## Ca2SnSe2S (Imm2)
rSCAN results
electron effective mass: 0.16 electron masses

## Ga3AlAs2Sb2 (R3m), -1% uniaxial strain along [1-100]
LDA results
volume: 25.0 Å³ per atom

## InZn (C2/m)
LDA results
density of states within about 0.2 eV of the Fermi level: 0.340 states/eV per atom
mean Fermi velocity: 13.69 10⁵ m/s

## YInS2 (R-3m)
TASK results
hole mass (harmonic mean over directions): 0.303 m_e

## KBeSb (P-6m2)
vdW-DF2 results
elastic constant C13: 5.82 GPa
elastic constant C33: 44.53 GPa
elastic constant C44: 11.51 GPa
Poisson's ratio (Hill average): 0.210
longitudinal speed of sound in a polycrystal: 4.248 km/s
transverse speed of sound in a polycrystal: 2.573 km/s

## Sb2Ti4O11 (C2/m)
CAM-B3LYP results
lowest optical phonon at the zone centre (negative if imaginary): -185.6 cm⁻¹

## VNO2F6 (Cmmm)
vdW-DF2 results
lowest optical phonon at the zone centre (negative if imaginary): 26.57 cm⁻¹

## CaMg2H6 (P4/mmm)
GGA-PBEsol results
lowest optical phonon at the zone centre (negative if imaginary): 158.5 cm⁻¹
mean electronic relative permittivity: 4.034
long-wavelength refractive index (mean over directions): 2.009
birefringence (extraordinary less ordinary index): -0.146

## Ga3AlN3As (P3m1)
PET-OMat-S (machine-learned potential) results
volume: 14.0 Å³ per atom

## Ga3NP2 (Imm2)
LDA results
formation energy: -0.37 eV per atom

## Rb2KAt3 (P-3m1)
GGA-PBEsol results
static dielectric constant: 5.6

## Ni2CuIn (P4/mmm)
LDA results
remark: without LO-TO splitting
highest zone-center phonon: 261 cm⁻¹